Within LAK on r2SCAN geometries, a Ga atom (bonded to 4 O; to 5 O without the defect; 2.31 Å from the defect) at an O vacancy (charge 0; the missing O was bonded to 2 Ga and 3 Zn; nearest metals Zn at 1.7 Å, Ga at 1.7 Å, Ga at 2.3 Å, Zn at 2.4 Å and Zn at 2.5 Å) in a-InGaZnO4 at a low density of 5.53 g/cm³ (remark: such values missed their lab check; a learned potential made the glass) is found to have a ⁷¹Ga quadrupole coupling C_Q (eQV_zz/h) of -19.5 MHz.
Within LAK on r2SCAN geometries, a Ga atom (bonded to 4 O; to 5 O without the defect; 2.25 Å from the defect) at an O vacancy (charge 0; the missing O was bonded to 2 In and 1 Ga; nearest metals In at 1.6 Å, In at 1.8 Å, Ga at 2.2 Å, Ga at 3.6 Å and Ga at 3.7 Å) in amorphous oxide of In and Ga in the atomic ratio 1:1 (remark: such values missed their lab check; a learned potential made the glass) is found to have a ⁷¹Ga quadrupole coupling C_Q (eQV_zz/h) of -16.1 MHz.
Within HSE06 on r2SCAN geometries, a Ga atom (bonded to 5 O; 3.95 Å from the defect) at an O vacancy (charge 0; the missing O was bonded to 3 In and 1 Zn; nearest metals In at 1.9 Å, In at 2.2 Å, Zn at 2.3 Å, In at 2.3 Å and Zn at 3.2 Å) in amorphous In-Ga-Zn-O (In:Ga:Zn = 4:2:3) (remark: such values missed their lab check; a learned potential made the glass; it may ionize in a larger cell) is found to have a ⁷¹Ga quadrupole coupling C_Q (eQV_zz/h) of -6.0 MHz.
A Ga atom (bonded to 4 O at 1.81 to 1.90 Å) (the lower in coupling of 2 such) in amorphous oxide of In and Ga in the atomic ratio 3:1 (defect-free quenched configuration #2) was studied in DFT-r2SCAN (remark: such values missed their lab check; a learned potential made the glass), where its ⁷¹Ga quadrupole coupling C_Q (eQV_zz/h) equals -11.2 MHz and its asymmetry parameter of the nuclear quadrupole interaction equals 0.82.
A Ga atom (bonded to 4 O at 1.82 to 1.90 Å) in amorphous Ga2O3 (defect-free, quenched sample 2) was studied in LAK on r2SCAN geometries (remark: such values missed their lab check; a learned potential made the glass; the sign means little, as η is near 1), where its ⁷¹Ga quadrupole coupling C_Q (eQV_zz/h) equals -8.9 MHz.
Within HSE06 on r2SCAN geometries, a Ga atom (bonded to 4 O; 3.90 Å from the defect) at interstitial H (charge -1; as H on metal; nearest metals Ga at 1.7 Å, Zn at 1.8 Å, Zn at 2.7 Å, Ga at 3.0 Å and Ga at 3.1 Å) in amorphous In-Ga-Zn-O (In:Ga:Zn = 2:2:1) (remark: such values missed their lab check; a learned potential made the glass; usually not the lowest form at this charge) is found to have a ⁷¹Ga quadrupole coupling C_Q (eQV_zz/h) of 31.4 MHz.
Within DFT-r2SCAN, a Ga atom (bonded to 4 O; to 5 O without the defect; 3.39 Å from the defect) at an O vacancy (charge +2; the missing O was bonded to 2 In and 2 Ga; nearest metals Ga at 2.0 Å, In at 2.4 Å, In at 3.0 Å, Ga at 3.1 Å and In at 3.3 Å) in amorphous oxide of In and Ga in the atomic ratio 1:5 (remark: such values missed their lab check; a learned potential made the glass; includes a lasting rearrangement of the glass) is found to have a ⁷¹Ga quadrupole coupling C_Q (eQV_zz/h) of 22.4 MHz and an asymmetry parameter of the nuclear quadrupole interaction of 0.72.
A Ga atom (bonded to 4 O; to 5 O without the defect; 3.94 Å from the defect) at an O vacancy (charge 0; the missing O was bonded to 2 Ga and 2 Zn; nearest metals Zn at 1.6 Å, Ga at 1.6 Å, Zn at 2.2 Å, Ga at 2.3 Å and Ga at 3.2 Å) in amorphous oxide of Ga and Zn in the atomic ratio 5:1 was studied in HSE06 on r2SCAN geometries (remark: such values missed their lab check; a learned potential made the glass), where its ⁷¹Ga quadrupole coupling C_Q (eQV_zz/h) equals 20.4 MHz.
Within DFT-r2SCAN, a Ga atom (bonded to 4 O; 2.35 Å from the defect) at interstitial H (charge -1; as a hydroxyl; nearest metals Ga at 2.3 Å, In at 2.4 Å, In at 2.6 Å, Zn at 2.7 Å and In at 2.7 Å) in amorphous In-Ga-Zn oxide (In:Ga:Zn = 4:1:1) (remark: such values missed their lab check; a learned potential made the glass; metals trap two of the electrons, and in HSE06 such forms are almost never as stable as charge +1) is found to have a ⁷¹Ga quadrupole coupling C_Q (eQV_zz/h) of -21.4 MHz and an asymmetry parameter of the nuclear quadrupole interaction of 0.74.
A Ga atom (bonded to 4 O; 3.33 Å from the defect) at interstitial H (charge +1; as a hydroxyl; nearest metals Ga at 2.3 Å, Ga at 2.5 Å, In at 2.7 Å, In at 3.1 Å and In at 3.3 Å) in amorphous oxide of In and Ga in the atomic ratio 2:1 was studied in HSE06 on r2SCAN geometries (remark: such values missed their lab check; a learned potential made the glass; includes a lasting rearrangement of the glass), where its ⁷¹Ga quadrupole coupling C_Q (eQV_zz/h) equals 18.8 MHz.
A Ga atom (bonded to 5 O; 3.48 Å from the defect) at an O vacancy holding one H (charge +1; as H on metal; the missing O was bonded to 3 Ga; nearest metals Ga at 1.7 Å, Ga at 2.0 Å, Ga at 2.7 Å, Zn at 3.2 Å and Zn at 3.2 Å) in amorphous oxide of Ga and Zn in the atomic ratio 1:1 was studied in HSE06 on r2SCAN geometries (remark: such values missed their lab check; a learned potential made the glass), where its ⁷¹Ga quadrupole coupling C_Q (eQV_zz/h) equals 22.8 MHz.
Within HSE06 on r2SCAN geometries, a Ga atom (bonded to 4 O; 3.46 Å from the defect) at interstitial H (charge -1; as H on metal; nearest metals Zn at 1.5 Å, Ga at 2.1 Å, In at 2.6 Å, In at 3.2 Å and Ga at 3.5 Å) in amorphous In-Ga-Zn-O (In:Ga:Zn = 2:1:1) (remark: such values missed their lab check; a learned potential made the glass; usually not the lowest form at this charge) is found to have a ⁷¹Ga quadrupole coupling C_Q (eQV_zz/h) of 35.5 MHz.
Within DFT-r2SCAN, a Ga atom (bonded to 4 O; 2.46 Å from the defect) at an O vacancy (charge +2; the missing O was bonded to 3 Ga; nearest metals Ga at 2.5 Å, Ga at 2.6 Å, Ga at 2.8 Å, Zn at 3.5 Å and Ga at 3.6 Å) in amorphous In-Ga-Zn-O (In:Ga:Zn = 1:2:1) (remark: such values missed their lab check; a learned potential made the glass; includes a lasting rearrangement of the glass) is found to have a ⁷¹Ga quadrupole coupling C_Q (eQV_zz/h) of 22.6 MHz and an asymmetry parameter of the nuclear quadrupole interaction of 0.83.
A Ga atom (bonded to 4 O; 3.81 Å from the defect) at an O vacancy (charge 0; the missing O was bonded to 1 In and 2 Ga; nearest metals Ga at 1.5 Å, Ga at 1.6 Å, In at 2.7 Å, Zn at 3.3 Å and In at 3.5 Å) in amorphous In-Ga-Zn-O (In:Ga:Zn = 1:3:2) was studied in LAK on r2SCAN geometries (remark: such values missed their lab check; a learned potential made the glass), where its ⁷¹Ga quadrupole coupling C_Q (eQV_zz/h) equals 15.3 MHz.
Within HSE06 on r2SCAN geometries, a Ga atom (bonded to 4 O; 3.80 Å from the defect) at an O vacancy holding one H (charge -1; as H on metal; the missing O was bonded to 3 In; nearest metals In at 1.5 Å, In at 2.2 Å, Ga at 2.5 Å, In at 2.7 Å and In at 3.5 Å) in amorphous In-Ga-Zn-O (In:Ga:Zn = 3:1:2) (remark: such values missed their lab check; a learned potential made the glass; it may ionize in a larger cell; metals trap two of the electrons, and in HSE06 such forms are almost never as stable as charge +1; includes a lasting rearrangement of the glass; the sign means little, as η is near 1) is found to have a ⁷¹Ga quadrupole coupling C_Q (eQV_zz/h) of -18.4 MHz.
A Ga atom (bonded to 5 O; 2.85 Å from the defect) at an O vacancy holding one H (charge -1; as H on metal; the missing O was bonded to 1 In and 2 Ga; nearest metals Ga at 1.8 Å, Ga at 1.8 Å, In at 2.1 Å, Ga at 3.6 Å and Ga at 3.6 Å) in amorphous In-Ga-Zn-O (In:Ga:Zn = 2:3:1) was studied in HSE06 on r2SCAN geometries (remark: such values missed their lab check; a learned potential made the glass; it may ionize in a larger cell; metals trap two of the electrons, and in HSE06 such forms are almost never as stable as charge +1), where its ⁷¹Ga quadrupole coupling C_Q (eQV_zz/h) equals 9.0 MHz.
A Ga atom (bonded to 4 O; 3.56 Å from the defect) at interstitial H (charge +1; as a hydroxyl; nearest metals Ga at 2.5 Å, Ga at 2.5 Å, Ga at 2.7 Å, Ga at 3.3 Å and Ga at 3.5 Å) in amorphous oxide of In and Ga in the atomic ratio 1:2 was studied in DFT-r2SCAN (remark: such values missed their lab check; a learned potential made the glass), where its ⁷¹Ga quadrupole coupling C_Q (eQV_zz/h) equals -11.3 MHz and its asymmetry parameter of the nuclear quadrupole interaction equals 0.41.